With r²SCAN, we obtain for PtPd5 (P-6m2, #187) a bulk resistivity at room temperature of 20.2 micro-ohm cm.
Calculations on LaY2Cd (Pmm2, #25) with GGA-PBEsol yield a crystal density of 6.182 g/cm^3, a nearest-neighbor distance averaged over all atoms of 3.261 angstrom, an a-axis lattice constant of 3.578 angstrom, a b lattice parameter of 4.697 angstrom, a c-axis lattice parameter of 6.859 angstrom and an avg. NN distance at the Cd site (12 neighbors) of 3.412 angstrom.
When unstrained Ga2O3 (β, monoclinic, C2/m) is measured, the smallest direct gap is 4.76 eV. With GGA-PBEsol, we obtain for Rh2O3(II)-type gallia (under biaxial strain of +2% in the (100) plane) a theoretical minimum direct energy gap of 2.225 eV.
With GFN1-xTB (tight binding), we obtain for Al5P2As2Sb (R3m) (at 6 GPa) (remark: without LO-TO splitting) a highest-frequency Γ mode without LO–TO splitting of 513 cm⁻¹.
Calculations on Pb2Sn2HgS5 (Cm, #8) with r²SCAN (remark: doubtful) yield a hole conductivity effective mass (directional harmonic mean) of 0.646 m_0.
With GGA-PBEsol, we obtain for NbMo5 (Cmmm) a B_0 of 263 GPa.
When unstrained GaSe (γ, R3m) is measured, the highest zone-centre phonon is 307.4 cm⁻¹ (single crystal, 298 K, A1 mode, Raman scattering). With BEEF-vdW, we obtain for γ-GaSe (R3m) (+0.8% uniaxial strain along [11-20]) (remark: doubtful: the differences between the cells may be largely numerical noise or rounding; without LO-TO splitting) a highest-frequency Γ mode without LO–TO splitting of 287 cm⁻¹.
Calculations on Cu3TaSe2Te2 (Cmm2, #35) with DD-RSH-CAM yield a theoretical minimum direct energy gap of 2.634 eV.
Calculations on In2Al3P4As (R3m, #160) with r²SCAN yield a hole conductivity effective mass (directional harmonic mean) of 0.296 m_0.
Calculations on ordered WSi0.75Ge0.25 (C2/m, #12) with HSE yield a theoretical band gap E_g of 0.00 eV.
With HSE, we obtain for Zr2PdNiZn2In2 (P-4m2, #115) (remark: without LO-TO splitting) a highest-frequency Γ mode without LO–TO splitting of 225 cm⁻¹.
Calculations on MgAgZn (I4mm, #107) with r²SCAN yield an average volume per atom of 16.8 Å³ per atom.